DFT results

formula & symmetry & system & functional & average of the two in-plane principal stresses (tension taken as positive) [GPa] \\
\hline
Ba2Zn4Bi3P & C222, orthorhombic & +1.5% biaxial strain in the (001) plane & r2SCAN+SOC & 1.243 \\